| Formula | Symmetry | System | Method | Remark | Result |
|---|---|---|---|---|---|
| chalcopyrite CdGeP2 | - | - | HSE06 | - | optical transition energy (median) 4.632 eV |
| Hf2Ge | I4/mcm | substitutional Ga on the Ge site, substituted fraction x = 1/8 | PBEsol | - | energy of substitution 0.69 eV |
| Rb2NiBr4Cl2(101) surface | I4/mmm | d_slab = 11.6 Å | r2SCAN | - | specific surface energy 0.10 J m⁻² |
| ScNbO4 | Pnc2 | substitutional Sb on the Nb site, substituted fraction x = 1/8 | LDA | doubtful: it includes the strain energy of another functional's geometry | energy of substitution 5.58 eV |
| YZr3Al8 | P3m1 | neutral Zr-on-Al antisite (site 1 of 4), 36-atom cell | TM | - | electronic DOS in a window of about ±0.4 eV centered on the Fermi energy 0.491 states/eV per atom |
| As2Te3 | - | neutral missing As atom in a sheet, 35-atom supercell, As-rich conditions | PBEsol | doubtful | formation energy 1.35 eV |
| Pd3Ni3Ge2Si | P-62m | (10-10) surface, 21.5 Å film | SevenNet-0 (machine-learned potential) | - | specific surface energy 1.20 J m⁻² |
| Ba2Sc2Sb2P(100) surface | I4/mmm | d_slab = 9.8 Å | r2SCAN+SOC | - | electron work function 2.45 eV |